First-principles data

LaZn2In, (001) thin film, thickness ≈ 8 Å, indices referred to the ordered cell, Sn substituted for the outermost In by LDA => calculated bandgap 0.00 eV